Task: estimate the DFT (PBE) result for GaInMgO4 (R3m, No. 160).
Answer: formation energy -2.01 eV atom⁻¹

Task: estimate the r2SCAN+D3(BJ) result for a sheet of WSSe (Cm) (2 layers) (remark: doubtful).
Answer: VBM depth below vacuum 5.17 eV